NaLi₂Zn₃Sb₃ (space group P3m1) by r2SCAN → maximum eigenvalue of the hole effective-mass tensor 0.28 m₀, energy separation between the highest and second-highest valence bands at the VBM k-point 0.01 eV, minimum CB to CB+1 separation ΔE_min around the CBM 0.04 eV, smallest separation ΔE_min to the next band for near-edge hole states 0.00 eV, mean effective mass m* of the heavier charge carrier 0.26 m₀